According to PBE, Co₂Pd [Immm, No. 71] (-3% equibiaxial strain in (001)) has a density of states within about 0.2 eV of the Fermi energy of 1.049 states/eV per atom, an average band velocity magnitude at EF of 2.928 10⁵ m/s, a degree of spin polarisation around EF of -76.47 % and a maximum local spin moment of 1.756 μ_B. At the r2SCAN level, NaCl-type InTe (4 GPa) shows a density of states within about 0.2 eV of the Fermi energy of 0.417 states/eV per atom. According to rSCAN, LiLaBi₂ [P4/nmm, No. 129] (+1.5% [110] uniaxial strain) (remark: doubtful) has a density of states within about 0.2 eV of the Fermi energy of 0.261 states/eV per atom. At the r2SCAN level, HfZrN₂ [R-3m, No. 166] (-2.25% equibiaxial strain in (0001)) shows a density of states within about 0.2 eV of the Fermi energy of 0.280 states/eV per atom and an average band velocity magnitude at EF of 8.524 10⁵ m/s. According to r2SCAN, IrNi₃Si₂ [P-3m1, No. 164] has a density of states within about 0.2 eV of the Fermi energy of 0.392 states/eV per atom. According to LDA, an ultrathin sheet of TaSSe has a density of states within about 0.2 eV of the Fermi energy of 0.804 states/eV per atom and a mean 2D Young's modulus of 102.7 N/m. At the PBEsol level, Sn₂CGe [P-4m2, No. 115] (6 GPa) shows a density of states within about 0.2 eV of the Fermi energy of 0.160 states/eV per atom and an average band velocity magnitude at EF of 3.996 10⁵ m/s. According to PW91, Li₂RhIn [F-43m, No. 216] has a density of states within about 0.2 eV of the Fermi energy of 0.369 states/eV per atom and an average band velocity magnitude at EF of 7.341 10⁵ m/s. At the PBE level, AuAg [Pm, No. 6] shows a density of states within about 0.2 eV of the Fermi energy of 0.256 states/eV per atom. According to WC, a sheet of ZrSnS2Se2 (-1.2% biaxial strain in its plane) has a density of states within about 0.2 eV of the Fermi energy of 0.157 states/eV per atom. According to r2SCAN, V₄CN₃ [P3m1, No. 156] has a density of states within about 0.2 eV of the Fermi energy of 0.686 states/eV per atom. According to PBE, C15 CaPt2 [Fd-3m] (at 1.5 GPa) has a density of states within about 0.2 eV of the Fermi energy of 0.703 states/eV per atom. According to WC, WPt [Pmma, No. 51] (with the lattice vectors of WAg) has a density of states within about 0.2 eV of the Fermi energy of 0.632 states/eV per atom and an average band velocity magnitude at EF of 4.202 10⁵ m/s. According to PBEsol, YTaCu₂Si₄ [P4mm, No. 99] (+2.4% (110) biaxial strain, out-of-plane dimension fixed) has a density of states within about 0.2 eV of the Fermi energy of 0.283 states/eV per atom, an energy relative to the unstrained structure of 16.32 meV/atom and a half-trace of the in-plane stress tensor (compression negative) of 6.716 GPa. At the AM05 level, beta′-AgZn [Pm-3m] shows a density of states within about 0.2 eV of the Fermi energy of 0.247 states/eV per atom and an average band velocity magnitude at EF of 14.55 10⁵ m/s. At the PBE level, La2Ag4PbGa [R-3m] shows a density of states within about 0.2 eV of the Fermi energy of 0.315 states/eV per atom.